| compound | case | method | remark | anisotropic ¹⁸⁷Re hyperfine constant b (A∥ = a + 2b) [MHz] |
|---|---|---|---|---|
| ZnO (zinc monoxide) | substitutional Re on the Zn site, charge +3, spin 1, about C3v symmetry, nucleus: Re with 5 O at 1.86 to 2.10 Å, part of the defect and with the most spin | HSE06 | transition-metal guests' couplings missed their lab check; the orbital term is left out, and may be large | 115 |